Calculated properties

According to rVV10, Ge8S5Se2Te (#8) has an energy of formation of -0.32 eV per atom.
According to PET-OMAD-S (machine-learned potential), N4Ta2TiW (#156) has an energy of formation of -1.24 eV per atom.
According to r2SCAN+SOC, AsPd4Ru4Sb3 (#215) has an energy of formation of -0.10 eV per atom.
At the HSE06 level, AlPb2Ti5 (#140) (remark: doubtful: it includes the strain energy of another functional's geometry) shows an energy of formation of -0.20 eV per atom.
At the PBEsol level, PdPt4V5 (#123) shows an energy of formation of -0.51 eV per atom.
According to PBEsol, B4Fe2Mn3W (#38) has an energy of formation of -0.44 eV per atom.
At the r2SCAN+D3(BJ)-ATM level, MoReS3Te (#31) shows an energy of formation of -0.56 eV per atom.
At the LDA level, YCoSi (P4/nmm) (remark: doubtful: it includes the strain energy of another functional's geometry) shows an energy of formation of -0.84 eV per atom.